crystal, space group, method, mean Fermi velocity [10⁵ m/s]
ordered In0.5Ga0.5Se0.5Te0.5, "P4mm, tetragonal", r2SCAN, 8.622